When the Ru$_{Ir}$ defect (8-fold site) in Al$_4$Ir$_2$NiPt (space group P4mm, No. 99) (1 of 8 replaced) is calculated with BLYP, the density of states within about 0.4 eV of the Fermi level is 0.299 states/eV per atom.
When the Vac$_{V}^{×}$ defect (site 3 of 5) in IrMoV$_{14}$ (space group P4/mmm, No. 123) (cell size N$_{atoms}$ = 32) is calculated with r2SCAN meta-GGA, the density of states within about 0.4 eV of the Fermi level is 1.190 states/eV per atom.
When the Cr$_{Si}^{×}$ defect in Cr$_3$Nb$_2$Si (space group R-3m, No. 166) (cell size N$_{atoms}$ = 24) is calculated with GGA-PBEsol, the density of states within about 0.4 eV of the Fermi level is 0.792 states/eV per atom.
When Ni2InSnBi2 (space group P42/mcm) is calculated with GGA-PBEsol, the density of states within about 0.4 eV of the Fermi level is 0.502 states/eV per atom, the highest zone-centre vibration of the computed cell is 155.3 cm⁻¹ and the energy of mixing from Ni2InSn3 and Ni2InBi3 in the P42/mcm structure is 20.20 meV/atom.
When the Zr$_{Nb}$ defect (8-fold site) in Nb$_5$W$_4$ (space group I4/mmm, No. 139) (1 of 15 replaced) is calculated with r2SCAN meta-GGA, the density of states within about 0.4 eV of the Fermi level is 0.831 states/eV per atom.
When the Ga$_{Al}$ defect in ordered W$_{1.5}$Mo$_{1.5}$Al (space group R32, No. 155) (1 of 8 replaced) is calculated with r2SCAN meta-GGA, the density of states within about 0.4 eV of the Fermi level is 0.384 states/eV per atom.
When a neutral Ru vacancy in La2Ru2GeSi (space group P4mm) (24-atom cell) is calculated with MVS, the density of states within about 0.4 eV of the Fermi level is 0.715 states/eV per atom.
We ran GGA-PBEsol on the Ca$_{La}$ defect in Al$_4$Ge$_2$La$_2$Ni (space group I4/mmm, No. 139) (1 of 8 replaced) (remark: doubtful: it relaxed to a cell whose proportions differ from the given one's by over 8%) and found that its density of states within about 0.4 eV of the Fermi level is 0.434 states/eV per atom.
We ran GGA-PBEsol on the V$_{Co}^{×}$ defect (site 1 of 5) in Co$_{14}$IrNi (space group P4/mmm, No. 123) (cell size N$_{atoms}$ = 32) and found that its density of states within about 0.4 eV of the Fermi level is 1.238 states/eV per atom, its spin polarisation near the Fermi level is -50.67 %, its net spin moment of the cell is 46.25 μB and its largest spin moment on one atom is 1.716 μB.
When the Ir$_{Co}^{×}$ defect (next to 12 Co) in Co$_7$Ir (space group Fm-3m, No. 225) (cell size N$_{atoms}$ = 32) is calculated with r2SCAN meta-GGA, the density of states within about 0.4 eV of the Fermi level is 0.788 states/eV per atom, the spin polarisation near the Fermi level is -64.17 % and the largest spin moment on one atom is 2.051 μB.
We ran SOGGA on Nb$_2$S$_8$VW (space group Pmm2, No. 25) and found that its density of states within about 0.4 eV of the Fermi level is 0.508 states/eV per atom and its largest spin moment on one atom is 0.884 μB.
We ran GGA-PBEsol on the V$_{Hf}^{×}$ defect in HfN$_4$Ti$_2$Zr (space group P4/mmm, No. 123) (cell size N$_{atoms}$ = 32) and found that its density of states within about 0.4 eV of the Fermi level is 0.347 states/eV per atom.
When the F$_{i}^{×}$ defect in AgF$_6$Hg (space group P-1, No. 2) (cell size N$_{atoms}$ = 32) is calculated with HSE06 hybrid DFT, the density of states within about 0.4 eV of the Fermi level is 0.125 states/eV per atom.
When the W$_{Nb}$ defect (site 1 of 4) in As$_3$Nb$_4$P$_3$Ta$_2$ (space group Cm, No. 8) (1 of 12 replaced) is calculated with rev-vdW-DF2, the density of states within about 0.4 eV of the Fermi level is 0.271 states/eV per atom.
We ran HSE06 hybrid DFT on the V$_{La}^{×}$ defect (12-fold site) in Ag$_2$La$_5$Sb (space group I4/mcm, No. 140) (cell size N$_{atoms}$ = 32) and found that its density of states within about 0.4 eV of the Fermi level is 0.950 states/eV per atom.
When Ge$_2$PtTi$_2$ (space group P4/mbm, No. 127) is calculated with HSE06 hybrid DFT, the density of states within about 0.4 eV of the Fermi level is 0.442 states/eV per atom, the shear modulus (Hill average) is 80.79 GPa, the Young's modulus (Hill average) is 209.1 GPa, the elastic constant C11 is 286.9 GPa, the elastic constant C12 is 136.2 GPa and the elastic constant C13 is 123.0 GPa.